First-principles data

Formula	Space group	System	Theory	Remark	Result
bare Mo(110)	-	Mo atom (in Cl3Mo; bonded to 3 Cl, and to 3 Mo of the surface) of the adsorbed product of the step MoCl4* → MoCl3* + Cl* (earlier: MoCl5 dissociates at its bond to Cl), coverage 0.89 per nm²	RPBE ΔSCF on r²SCAN+rVV10 geometries	its lab check passed, but had no case like this; the product may have lower forms; less sure for a transition metal in a compound	Mo 3d5/2 core-level binding energy relative to EF (calibrated against one experimental peak) 227.62 eV; binding energy offset of the molybdenum 3d5/2 photoemission peak from the substrate's own peak -0.28 eV
Al	Fm-3m	cleavage through a sheet of interstitial H in the (111) plane, 29.04 H per nm² or 2 per primitive cell of the plane, neutral cell, cut between atomic planes 2.30 Å apart	RPBE on rescaled r²SCAN geometries	not checked against measurements; the guests by themselves already part the crystal	energy per unit cross-sectional area to cleave into two relaxed surfaces -1.215 J/m2
amorphous indium gallium zinc oxide with an atomic ratio of In:Ga:Zn = 4:2:3	-	O atom (bonded to 2 In and 1 Ga; 2.87 Å from the defect) at an O vacancy (charge +2; the missing O was bonded to 2 In and 2 Zn; nearest metals In at 2.2 Å, Zn at 2.3 Å, Zn at 2.4 Å, In at 2.5 Å and In at 3.4 Å)	LAK on r²SCAN geometries	such values missed their lab check; a learned potential made the glass	¹⁷O NMR quadrupolar coupling parameter C_Q 5.13 MHz
an isolated pair of neutral Kr and Cd atoms	-	lowest electronic state found, relative to the separate atoms	scalar-relativistic ωB97M-V	not checked against measurements	two-body interaction energy at 2.2 Å separation 2.818 eV; two-body interaction energy at 2.4 Å separation 1.568 eV; two-body interaction energy at 2.6 Å separation 0.879 eV; two-body interaction energy at 2.8 Å separation 0.487 eV; two-body interaction energy at 3 Å separation 0.260 eV; two-body interaction energy at 3.25 Å separation 0.108 eV
Br⁻ formation from gaseous TaCl2Br3 by electron-induced ion-pair dissociation, leaving TaCl2Br2⁺	-	-	r²SCAN-D4//ωB97X-D3(BJ)	not checked against measurements	thermodynamic threshold energy at 0 K 6.61 eV
amorphous InGaZnO4 of low density (5.53 g/cm³)	-	O atom (bonded to 1 Ga and 2 Zn; 2.73 Å from the defect) at interstitial H (charge -1; as H on metal; nearest metals Zn at 1.7 Å, Zn at 1.7 Å, Ga at 3.3 Å, Zn at 3.5 Å and In at 3.7 Å)	DFT-r2SCAN	such values missed their lab check; a learned potential made the glass; usually not the lowest form at this charge	¹⁷O NMR quadrupolar coupling parameter C_Q 5.75 MHz; EFG asymmetry parameter η 0.56
surface reaction Ta(CH3O)2* → Ta(CH3O)* + CH3O* on the N termination of ε-phase TaN(10-11)	-	-	harmonic transition-state theory on RPBE//rev-vdW-DF2	-	200 °C forward rate constant, log10(k/s⁻¹) 4.9; 300 °C forward rate constant, log10(k/s⁻¹) 6.3; 400 °C forward rate constant, log10(k/s⁻¹) 7.4; log10 of the reverse rate coefficient in s⁻¹ per surface site at 300 °C, for unit coverages of the reacting species 6.4
NEt3 adsorbed on amorphous SiO2 with 4.1 F per nm²	-	coverage 0.69 per nm², intact	r²SCAN+rVV10	one small patch, and a learned potential made the glass; the surface is metastable, as it has a lower form	total Bader charge summed over the adsorbate atoms, net of nuclear charge 0.04 e; adsorption-induced change in vacuum level, ΔE_vac -0.16 eV
P–Br pair (neutral atoms, isolated)	-	lowest-energy state found, separate α and β spatial orbitals	scalar-relativistic r²SCAN	-	number of unpaired electrons (nα − nβ) at r = 1.1 Å 2; number of unpaired electrons (nα − nβ) at r = 1.2 Å 2; number of unpaired electrons (nα − nβ) at r = 1.3 Å 2; number of unpaired electrons (nα − nβ) at r = 1.4 Å 2; number of unpaired electrons (nα − nβ) at r = 1.5 Å 2; number of unpaired electrons (nα − nβ) at r = 1.6 Å 2
amorphous HfO2 with 6.7 OH per nm²	-	etch step *Hf + *OH + HCl(g) + H2O(g) → *Hf-Cl + H2O(g) + H2O(g) (HCl turning OH into H2O, with H2O as the proton's relay), 1.19 nm² cell	HSE06-D3(BJ)//r²SCAN+rVV10	not checked against measurements; no saddle was found; one patch of a glass that a learned potential made; the barrier from the intact adsorbed state is unknown	overall activation energy with desorption included, taken as the largest climb from any state to a later one 1.17 eV
amorphous indium gallium zinc oxide with an atomic ratio of In:Ga:Zn = 1:1:2	-	Ga atom (bonded to 4 O; 3.45 Å from the defect) at an O vacancy holding one H (charge -1; as H on metal; the missing O was bonded to 1 In, 1 Ga and 2 Zn; nearest metals Zn at 2.1 Å, In at 2.3 Å, Zn at 2.3 Å, Ga at 2.5 Å and Ga at 3.4 Å)	LAK on r²SCAN geometries	such values missed their lab check; a learned potential made the glass; metals trap two of the electrons, and in HSE06 such forms are almost never as stable as charge +1; includes a lasting rearrangement of the glass	C_Q(⁷¹Ga) 28.2 MHz
SiF2 adsorbed on hydroxylated monoclinic ZrO2(-111) with 4.5 × 10¹⁴ bridging OH per cm²	-	molecular adsorbate, areal density 0.75 nm⁻²	RPBE-D3//r²SCAN+rVV10	not checked against measurements; a bond of the surface opens	adsorption energy (negative if bound) -1.53 eV
gas-phase reaction SiH3OCH3 → SiH3O + CH3	-	-	PBE0-D3(BJ)	not checked against measurements	298 K enthalpy of reaction 377.0 kJ mol⁻¹; reaction entropy change, ΔSr, at 298 K and 1 bar 150 J/(mol K)
GaAl7N8	Cm	Mo(Ga), ordered phase of the alloy	r²SCAN with HSE06 band edges	less sure for a partly filled d or f shell; a charge may not be stable; the host's gap may be too narrow	ε(−/2−) − Ev 5.10 eV; Ec − ε(−/2−) 0.12 eV
gas-phase reaction AlH2(vinyl) → AlH + C2H4	-	-	r²SCAN-D4//ωB97M-V	not checked against measurements	enthalpy of activation at 298 K (one step) 252.7 kJ mol⁻¹
NH3/TiSi(210) (Si termination, lattice parameters b < c < a)	-	-	optB88-vdW//rev-vdW-DF2	the same calculation in rev-vdW-DF2 missed its lab check on binding energies	ΔG of adsorption at 200 °C and a pressure of 10 Pa, harmonic adsorbate model -0.08 eV; ΔG of adsorption at 300 °C and a pressure of 10 Pa, harmonic adsorbate model 0.14 eV; ΔG of adsorption at 400 °C and a pressure of 10 Pa, harmonic adsorbate model 0.35 eV
wurtzite-structure AlN containing 37.5 at.% zinc and 12.5 at.% molybdenum relative to total cations	-	σ = 0, single SQS configuration, Al24Zn18Mo6N48	DFT-HSE06	the gap is narrow, which makes responses unsure; only r2SCAN+rVV10 found the lowest electronic state; an electronic state is unsure	c-axis longitudinal speed of sound under open-circuit conditions 7.23 km s⁻¹
substitutional Cu atom in the top layer of Pt(111)	-	-	rev-vdW-DF2	-	height of the copper atom over the uppermost atoms of the pristine surface -0.03 Å; Cu displacement from the ideal lattice site 0.03 Å; distance from the copper atom to its nearest platinum neighbor 2.75 Å; Bader net atomic charge Q(Cu) 0.38 e; maximum host-atom displacement 0.04 Å
reaction MoH2Cp2* → MoH2(Cp)* + (Cp)* on Si-terminated hexagonal MoSi2(10-11)	-	-	rev-vdW-DF2	DFT didn't follow the whole path	r(Mo···C) of the scissile bond in the transition structure 3.51 Å; ν‡ (magnitude of the imaginary frequency, fixed slab) 75 cm⁻¹; net QTAIM charge on the adsorbate in the transition state -0.10 e; ZPE(TS) − ZPE(reactant state) -0.11 eV
TiN(111) with a full monolayer of O at the next-layer N lattice sites and 1/3 ML H bonded to O	-	reaction H2 → H* + H*, 0.93 nm² surface unit cell	r²SCAN+rVV10	not checked against measurements	energy change of reaction from isolated reactants to adsorbed products 1.20 eV
hydroxyl-covered β-Ga2O3(010) slab with 5.8 terminal and 5.8 bridging OH per nm² of surface	-	Cl atom (in Cl3Hf; bonded to Hf; accepting an H bond from O) of the adsorbed product of the step O-H* + HfCl4 → O-HfCl3* + HCl, at a coverage of 0.73/nm²	HSE06 ΔSCF on r²SCAN+rVV10 geometries	not checked against measurements; the product may have lower forms	Cl 2p3/2 binding energy minus that of Cl bonded to Hf in gaseous HfCl4 -1.92 eV
alpha-Al2O3	-	Cu(Al), charge 0, spin 1, about C3 symmetry, nucleus: O with 4 Al at 1.85 to 1.98 Å, 4.18 Å from the atom with the most spin, mean of 3 alike	r²SCAN on HSE06 geometries	-	¹⁷O CQ 2.26 MHz; integrated spin magnetization in the atom's Voronoi volume 0.011 electrons
atomic H adsorbed on Rh(111) precovered with 7.9 CH3 per nm²	-	1.01 nm² cell	rev-vdW-DF2	the search may have missed a lower arrangement of the layer	q_Bader(ads) -0.14 e; Δφ on adsorption 0.03 eV; upper end of the adsorbate's harmonic vibrational spectrum 1195 cm⁻¹
MeNH2 adsorbed on bare Si(100), with buckled dimers (p(2×2))	-	molecular adsorbate, areal density 0.85 nm⁻²	r²SCAN+rVV10	this method missed its lab check	adsorption energy (negative if bound) -1.92 eV
bilayer van der Waals heterostructure of CdBr2 on InSe with parallel AbbA BcA stacking	-	stacking order: bottom → top, anions: uppercase, in-plane lattices: strained to match	HSE06-D3(BJ) on r²SCAN+rVV10 geometries	not checked against measurements	potential step (top vacuum minus bottom vacuum) 68.7 mV
aqueous conversion of [Sr(C3H2O4)(H2O)6] (square antiprismatic, singlet, ligand bound by 2 carboxyl O) to [Sr(C3H2O4)(H2O)6] (capped trigonal prismatic, singlet, ligand bound by 1 carboxyl O)	-	ligand, in any protonation state: malonate	LC-ωPBE-D3(BJ)/SMD//B3LYP-D4 with no outer waters	not checked against measurements	change in standard Gibbs free energy at 25 °C 4.1 kJ mol⁻¹
TaCoB2	Pnma	DFT-r2SCAN optimised structure, b0 < a0 < c0	r²SCAN + Boltzmann transport with a constant mean free path	not checked against measurements	orbital magnetoresistance with the field perpendicular to the current (three-axis average, field × mean free path = 100 T nm) 2.9 %; orbital magnetoresistance with the field perpendicular to the current (three-axis average, field × mean free path = 1000 T nm) 87 %; longitudinal Lorentz-force magnetoresistance Δρ/ρ0 (three-axis mean, B × mean free path = 100 T nm) 0.91 %; longitudinal Lorentz-force magnetoresistance Δρ/ρ0 (three-axis mean, B × mean free path = 1000 T nm) 16 %
tetragonal (P42/nmc) HfO2 with Y on 6.25% of the cation sites and Nb on 6.25% of the cation sites	-	clamped to the polar phase's (001) plane at 0% biaxial strain, in its own lowest orientation, one quasi-random Hf28Y2Nb2O64 cell	DFT-r2SCAN	the same calculation in r2SCAN+rVV10 missed its lab check; the tetragonal cell is distorted, and is tetragonal only on average	mean static dielectric constant at fixed strain 44.0; out-of-plane static permittivity at fixed strain, fourfold axis in plane 52.8; smallest eigenvalue of the static εr tensor at zero strain change 18.3; median principal value of the static relative permittivity tensor, constant strain 47.5; highest principal static k value at fixed strain 66.2
the CsCl-type NiAl(110) / about 10 Å of melt-quenched W2N / CsCl-type NiAl(110) junction	-	mean of 3 small samples, listed from the bottom up, close-packed rows parallel	DFT-r2SCAN	this method missed its lab check; a learned potential made the glass; the film has reacted with the leads	unrelaxed work of separation at the weakest rigid cut 3.30 J/m2; work of separation after relaxation at the weakest rigid cleavage plane 2.49 J/m2
Mn–Se pair (neutral atoms, isolated)	-	lowest state found, referenced to the free atoms	scalar-relativistic Hartree-Fock	not checked against measurements	two-body interaction energy at 1.2 Å separation 48.00 eV; two-body interaction energy at 1.3 Å separation 31.78 eV; two-body interaction energy at 1.4 Å separation 21.29 eV; two-body interaction energy at 1.5 Å separation 13.83 eV; two-body interaction energy at 1.6 Å separation 8.679 eV; two-body interaction energy at 1.8 Å separation 2.810 eV
Y-doped wurtzite Al0.75Sc0.25N with Y on 8.33% of cation sites	-	film orientation (0001), biaxial strain -1%, one Al32Sc12Y4N48 SQS, switching path: uniform, via layered hexagonal	DFT-r2SCAN	the same calculation in r2SCAN+rVV10 missed its lab check; real films switch at far lower fields	intrinsic switching field from the maximum slope of the energy path, forward 29.9 MV/cm; intrinsic coercive field from the maximum slope of the switching path, backward 28.7 MV/cm
organosilicate glass (SiCOH) with CH3/Si = 1/3 (Si30C10O55H30 model)	-	one NO molecule, energetically preferred site in one glass model, centered 2.2 Å from the nearest atom of the unperturbed network, closest approach O–H at 2.57 Å, guest at rest	r²SCAN+rVV10	the glass is a bond-switching model; the search can miss sites where the gas takes an electron or reacts; a lower site may be missing	rigid-host harmonic ω_max of the guest 1970 cm⁻¹; 2nd highest harmonic frequency of the guest (host atoms fixed) 150 cm⁻¹; 3rd highest harmonic frequency of the guest (host atoms fixed) 130 cm⁻¹; rigid-host harmonic frequency ω of guest mode 4 (in descending order of frequency) 100 cm⁻¹; rigid-host harmonic frequency ω of guest mode 5 (in descending order of frequency) 100 cm⁻¹; rigid-host harmonic frequency ω of guest mode 6 (in descending order of frequency) 50 cm⁻¹